Simulation summary

Task: estimate the DD-r²SCAN + one-dimensional multiphonon theory with HSE06 coupling result for the Ru interstitial in monoclinic HfO₂ [P2₁/c, no. 14] (total spin moment of 1 μB in the +1 charge state and 0 μB in the 0 charge state) (remark: other routes probably dominate; such values missed their lab check badly, and real capture can be far faster).
Answer: direct multiphonon capture cross-section at 300 K (electron capture at charge +1) 2.7e-18 cm²

Task: estimate the HISS + one-dimensional multiphonon theory with HSE06 coupling result for substitutional As on the Si site in β-N₄Si₃ [P6₃/m, no. 176] (total spin moment of 0 μB in the +1 charge state and 1 μB in the 0 charge state) (remark: one charge is never the lowest (negative U); other routes probably dominate; depends on where the coupling is taken; such values missed their lab check badly, and real capture can be far faster).
Answer: direct multiphonon capture cross-section at 300 K (electron capture at charge +1) 5e-15 cm²

Q: What does DD-r²SCAN + one-dimensional multiphonon theory with HSE06 coupling give for a vacancy of In next to a vacancy of O in InGaZnO4 [P2/m] (with its cations ordered, on the In site with 6 O neighbours at a mean 2.19 Å and the O site with 3 In + 1 Zn neighbours at a mean 2.12 Å, net spin 1 μB at charge 0 and 0 μB at charge -1) (remark: from an extrapolated curve; near or past the s-wave limit, so it only shows fast capture; such values missed their lab check badly, and real capture can be far faster)?
A: The direct multiphonon capture cross-section at 300 K (hole capture at charge -1) is 1.1e-14 cm².

Task: estimate the HISS + one-dimensional multiphonon theory with HSE06 coupling result for a defect pair of a Ga monovacancy and substitutional As on the N site in GaN (total spin moment of 1 μB in the -2 charge state and 0 μB in the -3 charge state) (remark: such values missed their lab check badly, and real capture can be far faster).
Answer: direct multiphonon capture cross-section at 300 K (electron capture at charge -2) 1.1e-18 cm²

Task: estimate the r²SCAN + one-dimensional multiphonon theory with HSE06 coupling result for interstitial W in 4H-SiC [P63mc] (net spin 1 μB at charge +3 and 0 μB at charge +2) (remark: the repulsion is overstated; depends on where the coupling is taken; such values missed their lab check badly, and real capture can be far faster).
Answer: direct multiphonon capture cross-section at 300 K (hole capture at charge +2) 2.3e-20 cm²